Computed values

Q: What does r2SCAN give for InGaAl2N4 (Cm, monoclinic)?
A: The E$_{form}$ is -0.94 eV atom⁻¹.

Task: estimate the PBEsol result for cesium bromodichloride (R$\bar{3}$m, no. 166).
Answer: E$_{form}$ -1.20 eV atom⁻¹

Q: What does HSE06+D3(BJ) give for ZrTiSnS$_{6}$ (zirconium titanium tin sulfide) (Cm, no. 8)?
A: The E$_{form}$ is -1.31 eV atom⁻¹.

Q: What does LDA give for TaW3 (Immm)?
A: The E$_{form}$ is -0.10 eV atom⁻¹.

Q: What does HSE06 give for LiZnGe (F-43m)?
A: The E$_{form}$ is 0.13 eV atom⁻¹.

Q: What does r2SCAN+D3(BJ) give for CsNa$_{2}$P (cesium sodium phosphide) (Pmmn, no. 59) (remark: doubtful: it includes the strain energy of another functional's geometry)?
A: The E$_{form}$ is -0.43 eV atom⁻¹.

Q: What does rev-vdW-DF2 give for AlBNAs (Amm2, no. 38)?
A: The E$_{form}$ is -0.54 eV atom⁻¹.

Q: What does r2SCAN+D3(BJ) give for MgY$_{2}$O$_{4}$ (magnesium yttrium oxide) (Cmcm, no. 63)?
A: The E$_{form}$ is -3.40 eV atom⁻¹.